## AuCuZn2(100) surface (Pmmn, orthorhombic), 4.4-Å-thick slab
DFT (r2SCAN) results
average distance from each atom to its closest neighbor: 2.659 Å
vertical distance between the film's topmost and bottommost nuclei: 2.437 Å
smallest interatomic separation: 2.647 Å

## YScPd2 (Fm-3m), (110) surface, 9.5 Å film
DFT (r2SCAN) results
average distance from each atom to its closest neighbor: 2.756 Å
vertical distance between the film's topmost and bottommost nuclei: 7.727 Å
smallest interatomic separation: 2.700 Å

## Mg2AuSn(110) surface (P4/mmm, tetragonal), 13.8-Å-thick slab
DFT (r2SCAN) results
average distance from each atom to its closest neighbor: 2.863 Å
vertical distance between the film's topmost and bottommost nuclei: 11.47 Å
smallest interatomic separation: 2.749 Å

## Pd8CuIn2, (100) film, ~13 Å thick, indexed on the ordered crystal's axes, outermost In replaced by Ga
DFT (PBEsol) results
average distance from each atom to its closest neighbor: 2.595 Å
thickness between the outermost atoms: 11.67 Å
nearest-neighbor distance between a substituted site and the rest of the film: 2.440 Å

## MgRuCoGe (F-43m), (110) surface, 18.8 Å film
DFT (r2SCAN) results
average distance from each atom to its closest neighbor: 2.528 Å
vertical distance between the film's topmost and bottommost nuclei: 17.60 Å
smallest interatomic separation: 2.436 Å

## SrAu2AgAl2, (11-20) film, around 9 angstroms thick, outermost silver swapped out for magnesium
DFT (PBEsol) results
average distance from each atom to its closest neighbor: 2.701 Å
thickness between the outermost atoms: 6.888 Å
nearest-neighbor distance between a substituted site and the rest of the film: 2.807 Å

## Ca3ZrPd4 (P4/mmm), (110) surface, 7.2 Å film
DFT (r2SCAN) results
average distance from each atom to its closest neighbor: 2.853 Å
vertical distance between the film's topmost and bottommost nuclei: 5.196 Å
smallest interatomic separation: 2.655 Å

## Y6Bi5Te (C2/m), (010) surface, 6.6 Å film
DFT (r2SCAN) results
average distance from each atom to its closest neighbor: 3.084 Å
vertical distance between the film's topmost and bottommost nuclei: 4.778 Å
smallest interatomic separation: 3.007 Å

## ZrCoCu2(100) surface (I4/mmm, tetragonal), 3.6-Å-thick slab
DFT (PBEsol) results
average distance from each atom to its closest neighbor: 2.390 Å
vertical distance between the film's topmost and bottommost nuclei: 2.296 Å
smallest interatomic separation: 2.379 Å

## Ba3Sr(100) surface (C2/m, monoclinic), 15.3-Å-thick slab
DFT (r2SCAN) results
average distance from each atom to its closest neighbor: 4.447 Å
vertical distance between the film's topmost and bottommost nuclei: 12.79 Å
smallest interatomic separation: 4.384 Å

## CsNaZnS2(001) surface (C2/c, monoclinic), 8.2-Å-thick slab
hybrid DFT (HSE06) results
average distance from each atom to its closest neighbor: 2.608 Å
vertical distance between the film's topmost and bottommost nuclei: 7.159 Å
smallest interatomic separation: 2.186 Å

## LaCu3Ge2 (P63/mmc), (10-10) surface, 3.5 Å film
DFT (r2SCAN) results
average distance from each atom to its closest neighbor: 2.497 Å
vertical distance between the film's topmost and bottommost nuclei: 3.334 Å
smallest interatomic separation: 2.384 Å

## CoNi2Te2(010) surface (Ibam, orthorhombic), 15.5-Å-thick slab
DFT (r2SCAN) results
average distance from each atom to its closest neighbor: 2.475 Å
vertical distance between the film's topmost and bottommost nuclei: 13.61 Å
smallest interatomic separation: 2.455 Å

## B19 VPt(001) surface, 19.0-Å-thick slab
DFT (r2SCAN) results
average distance from each atom to its closest neighbor: 2.659 Å
vertical distance between the film's topmost and bottommost nuclei: 17.26 Å
smallest interatomic separation: 2.640 Å

## Hf2In5(100) surface (P4/mbm, tetragonal), 5.1-Å-thick slab
DFT (r2SCAN) results
average distance from each atom to its closest neighbor: 3.036 Å
vertical distance between the film's topmost and bottommost nuclei: 5.394 Å
smallest interatomic separation: 3.006 Å

## IrPdZnSn(100) surface (I-4m2, tetragonal), 6.2-Å-thick slab
DFT (r2SCAN) results
average distance from each atom to its closest neighbor: 2.635 Å
vertical distance between the film's topmost and bottommost nuclei: 4.789 Å
smallest interatomic separation: 2.537 Å

## Pd8Au (I4/mmm), (100) surface, 12.4 Å film
DFT (r2SCAN) results
average distance from each atom to its closest neighbor: 2.722 Å
vertical distance between the film's topmost and bottommost nuclei: 10.94 Å
smallest interatomic separation: 2.678 Å

## CuBiO3(001) surface (P2_1/c, monoclinic), 16.7-Å-thick slab
hybrid DFT (HSE06) results
average distance from each atom to its closest neighbor: 1.879 Å
vertical distance between the film's topmost and bottommost nuclei: 15.60 Å
smallest interatomic separation: 1.781 Å

## HfTaS3Se (Pm, monoclinic), sheet, 2-layer stack
r2SCAN+D3(BJ) results
average distance from each atom to its closest neighbor: 2.503 Å
thickness between the outermost atoms: 9.137 Å
average spacing between adjacent layers: 6.022 Å

## Fe2Rh6B (Fm-3m), (111) surface, 4.5 Å film
DFT (PBEsol) results
average distance from each atom to its closest neighbor: 2.132 Å
vertical distance between the film's topmost and bottommost nuclei: 2.209 Å
smallest interatomic separation: 2.007 Å

## Pt5Cu(100) surface (C2/m, monoclinic), 11.6-Å-thick slab
DFT (r2SCAN) results
average distance from each atom to its closest neighbor: 2.673 Å
vertical distance between the film's topmost and bottommost nuclei: 9.562 Å
smallest interatomic separation: 2.644 Å

## KSrBi, (10-10) film, around 10 angstroms thick, outermost bismuth swapped out for phosphorus
DFT (PBEsol) results
average distance from each atom to its closest neighbor: 3.074 Å
thickness between the outermost atoms: 8.155 Å
nearest-neighbor distance between a substituted site and the rest of the film: 2.904 Å

## CaPtP(110) surface (Pmc2_1, orthorhombic), 11.5-Å-thick slab
DFT (r2SCAN) results
average distance from each atom to its closest neighbor: 2.470 Å
vertical distance between the film's topmost and bottommost nuclei: 10.20 Å
smallest interatomic separation: 2.222 Å

## MoFe4 (I4/m), (100) surface, 9.6 Å film
DFT (r2SCAN) results
remark: doubtful
average distance from each atom to its closest neighbor: 2.472 Å
vertical distance between the film's topmost and bottommost nuclei: 8.729 Å
smallest interatomic separation: 2.396 Å

## Rh3Pt (P63/mmc), (0001) surface, 6.6 Å film
DFT (r2SCAN) results
average distance from each atom to its closest neighbor: 2.682 Å
vertical distance between the film's topmost and bottommost nuclei: 4.459 Å
smallest interatomic separation: 2.674 Å

## LaAu4AgGa2(11-20) surface (R-3m, rhombohedral), 6.7-Å-thick slab
DFT (r2SCAN) results
average distance from each atom to its closest neighbor: 2.701 Å
vertical distance between the film's topmost and bottommost nuclei: 5.189 Å
smallest interatomic separation: 2.575 Å

## MnSbTe (P3m1, trigonal), sheet, 2-layer stack
rVV10 results
average distance from each atom to its closest neighbor: 2.695 Å
thickness between the outermost atoms: 9.350 Å
average spacing between adjacent layers: 6.134 Å

## SrMg4(100) surface (I4/m, tetragonal), 10.8-Å-thick slab
DFT (PBEsol) results
average distance from each atom to its closest neighbor: 3.113 Å
vertical distance between the film's topmost and bottommost nuclei: 9.239 Å
smallest interatomic separation: 2.905 Å

## Sc6Ru5Ge(001) surface (Immm, orthorhombic), 6.7-Å-thick slab
DFT (r2SCAN) results
average distance from each atom to its closest neighbor: 2.723 Å
vertical distance between the film's topmost and bottommost nuclei: 4.694 Å
smallest interatomic separation: 2.666 Å

## BaPdSiGe2(100) surface (I4mm, tetragonal), 6.8-Å-thick slab
DFT (r2SCAN) results
average distance from each atom to its closest neighbor: 2.684 Å
vertical distance between the film's topmost and bottommost nuclei: 4.731 Å
smallest interatomic separation: 2.466 Å

## Hf2ZnIn (P4/mmm), (110) surface, 6.4 Å film
DFT (r2SCAN) results
average distance from each atom to its closest neighbor: 2.908 Å
vertical distance between the film's topmost and bottommost nuclei: 4.781 Å
smallest interatomic separation: 2.835 Å

## Cd3Zn2Te5(010) surface (Cm, monoclinic), 4.5-Å-thick slab
hybrid DFT (HSE06) results
average distance from each atom to its closest neighbor: 2.643 Å
vertical distance between the film's topmost and bottommost nuclei: 2.813 Å
smallest interatomic separation: 2.577 Å